First-principles data

Within DFT-PBE, Na3VO4 (I-42m) is found to have a me* of 2.34 m_e. Within PET-OMat-S (machine-learned potential), ordered PbS₀.₅Se₀.₂₅Te₀.₂₅ (Cmmm) (+2% strain along [010], no Poisson relaxation) is found to have a strain energy per atom of 3.757 meV per atom and a tension-positive uniaxial stress of 1.930 GPa.